crystal & system & theory & remark & result \\
\hline
amorphous Al2O3 with 7.2 OH per nm² & reaction O-H* + MoO2Cl2 → O-MoO2Cl* + HCl at a full inhibitor layer of 1,3-diisopropylimidazol-2-ylidene (bound by IiPr → IiPr*; 0.9 per nm²), 1.11 nm² cell & r2SCAN+rVV10 & one patch of a glass that a learned potential made; the slab has a lower form & reacting H-Cl distance at the transition state 1.53 Å; reacting Mo-O distance at the transition state 1.88 Å; reacting O-H distance at the transition state 1.24 Å; reacting Mo-Cl distance at the transition state 2.94 Å \\
protonolysis reaction NbF$_{5}$(g) + N$_{2}$H$_{4}$(g) → Nb(NH$_{2}$NH)F$_{4}$(g) + HF(g) & - & PW6B95-D3(BJ)//ωB97X-D3(BJ) & the same calculation in ωB97M-V missed its lab check on activation energies; the saddle lies below the separated products & activation enthalpy at 298 K (from separated reactants, singlet path) 6.3 kJ/mol \\
Y:Hf$_{0.5}$Zr$_{0.5}$O$_{2}$ in the antipolar Pbca phase, 6.25 cation% Y, with compensating V_O on 1.56% of O sites & clamped to the polar phase's (111) plane at -3% biaxial strain, in its own lowest orientation, one quasi-random Hf15Zr15Y2O63 cell & PBEsol & not checked against measurements & energy relative to the polar Pca21 film -9.5 meV per formula unit \\
2H-WS2 (P63/mmc) with Nb on 2% of the W sites (3.7×10²⁰ cm⁻³) & bulk layered crystal, periodic array of neutral dopants, at the undoped r2SCAN+rVV10 lattice, no spin-orbit coupling & TASK on r2SCAN+rVV10 geometries & the same calculation in HSE06 missed its lab check & optical effective mass (undoped host with as many holes in rigid bands) 0.686 m_e; unscreened plasma energy (undoped host with as many holes in rigid bands) 0.860 eV \\